optB88-vdW//r²SCAN+rVV10 gives the reaction Mo(CO)6 → MoC6O6* (in which the surface's Si-O bond parts) on dehydrated surface of amorphous SiO2 bearing strained, exposed Si centers and 1.4 free OH groups per square nanometer (1.45 nm² supercell) (remark: not checked against measurements; one patch of a glass that a learned potential made; the slab has a lower form) a reaction energy from the separated reactants to the adsorbed products of -0.25 eV. RPBE + transition-state theory with a kT/h prefactor predicts that an As dangling bond (backed by one As, one Ga and one In) near the interface of Al2O3 on As-terminated In0.5Ga0.5As(001) (1.4 Å into the In0.5Ga0.5As from interface 2, the lower As-terminated (001) face of In0.5Ga0.5As against Al2O3, total charge 0, reaction: among the atoms of As• + H2O, a step that breaks O-H and forms As-H) (remark: one path at one site in one model; a more direct path may be much lower; not checked against measurements) has a log10(k_rev/s⁻¹) with zero-point energy correction at 125 °C of 10.5 and a log10(k_rev/s⁻¹) with zero-point energy correction at 400 °C of 11.7. PBEsol ΔSCF on HSE06 geometries predicts that an In atom (bonded to 4 O at 2.06 to 2.12 Å; 2.5 Å from the defect's centre; 0.4 Å into the amorphous Al2O3 from the interface) at an O vacancy (charge +2; 2.0 Å into the amorphous Al2O3 from the interface) in a stack of bilayer of a-Al2O3 on top of a-InGaZnO4 (remark: atoms' shifts narrowly missed their lab check; one small model of the interface; includes a wider rearrangement of the stack) has a final-state term of ΔEB(In 3d) relative to the same atom in the defect-free model of -0.03 eV. LAK predicts that cubic Laves phase Al2Ca (cell and coordinates from the r²SCAN meta-GGA) has a Fermi velocity averaged over the Fermi surface of 8.83 ×10⁵ m/s.